First-principles data

formula	symmetry	case	method	result
CuCd2InS4	No. 121	-	DFT (PBEsol)	formation energy from the elements -0.56 eV per atom
Zr6Cu7Zn16	No. 225	-	r2SCAN meta-GGA	calculated density 7.85 g cm⁻³; decomposition energy ΔEd (compound minus competing phases) -7 meV atom⁻¹; cohesive energy 3.21 eV per atom; DOS at EF 0.43 per eV per atom
MnGa2	No. 123	-	r2SCAN meta-GGA	formation energy from the elements -0.16 eV per atom
PbBi2S4	Pnma	-	Boltzmann equation in r²SCAN	mean ratio of phonon line width to phonon frequency at room temperature (DFT-BTE, r2SCAN) 11.00 %
NaY(SeO3)2	No. 33	-	r2SCAN meta-GGA	compression modulus 40 GPa
Zn3BeO4	No. 121	-	r2SCAN meta-GGA	r2SCAN-BTE κl ∥ a at room temperature 23.68 W m-1 K-1; phonon thermal conductivity along b at room temperature from r²SCAN Boltzmann transport calculations 23.68 W m-1 K-1; r2SCAN BTE lattice thermal conductivity along c at room temperature 21.60 W m-1 K-1; Λ at κ_cum/κL = 0.5 (r2SCAN phonon BTE, 300 K) 119.1 nm; isotopically pure average lattice thermal conductivity at room temperature (r2SCAN, BTE) 24.75 W m-1 K-1; relative weight of four-phonon processes in the scattering of heat-conducting phonons at room temperature (r2SCAN Boltzmann transport) 6.5 %
β-cadmium dihydroxide	-	-	r²SCAN+D4	min. optical phonon freq. (Γ point) 246 cm^-1; highest optical phonon frequency for q → 0 including the nonanalytic term 3791 cm^-1; total (electronic + ionic) dielectric constant normal to the layers 4.76
Ti6Ga2H	No. 225	-	r2SCAN meta-GGA	total magnetic moment per atom 0.00 Bohr magnetons per atom
La2SnSe	R-3m	-	r2SCAN meta-GGA	shear modulus 27 GPa; Young's modulus E 70 GPa
LiSc3Ru2	P-3m1	(10-12) surface	r2SCAN meta-GGA	E_vac − EF 3.75 eV
SrNbO3	No. 62	-	r2SCAN meta-GGA	electrical resistivity due to phonon scattering at room temperature in the direction of highest conductivity (r²SCAN plus any spin-orbit coupling correction) 10.78 μΩ cm
Ca2Mn3O8	No. 12	-	HSE06 hybrid DFT	phonon MFP at 50% of cumulative κL at room temperature from the HSE06 Boltzmann transport equation 62.2 nm; relative weight of the four-phonon channel in the scattering of phonons that carry heat, from HSE06-based Boltzmann transport at room temperature 2.7 %
CdZn4S5	R3m	-	Boltzmann transport at a constant relaxation time (r²SCAN's bands fitted to HSE06's, with spin-orbit coupling)	n-type PF_best/PF_worst at 600 K and the optimal doping for the best axis 1.1; peak σS² along the most favourable axis relative to σS² along the least favourable axis at equal p-type doping (600 K) 15.0; complexity factor Nv*K* for p-type doping of 10²¹ carriers/cm³ at 600 K 0.6
TaNb2Au	No. 131	-	r2SCAN meta-GGA	calculated E_gap 0.00 eV
ilmenite sodium metabismuthate	No. 148	-	a fit to the RPA's screening (on r²SCAN's bands)	inverse screening length 1.29 Å⁻¹
NiGa5	No. 140	(211) slab, no spin	DFT (PBEsol)	specific surface energy 0.92 J m-2